Computed values

According to DFT-r2SCAN, cubic RuBa2LiO6 (space group Fm-3m) has a density of states within about 0.2 eV of the Fermi level of 0.441 states/eV per atom, a spin polarisation near the Fermi level of 90.37 % and a largest spin moment on one atom of 0.607 μB.

At the DFT-HSE06 level, the (001) face of tetragonal TaBa2O4 (space group I4/mmm) (t_film = 6.6 Å) shows a density of states within about 0.2 eV of the Fermi level of 0.270 states/eV per atom.

According to optB88-vdW, a (101)-oriented film of Pt2Hf (~13 Å slab cut parallel to {301} of the tetragonal parent structure, with Cu occupying the outermost Pt sites) has a density of states within about 0.2 eV of the Fermi level of 0.459 states/eV per atom.

According to optB88-vdW, tetragonal ScBaAs (space group P4/nmm) has a density of states within about 0.2 eV of the Fermi level of 1.046 states/eV per atom.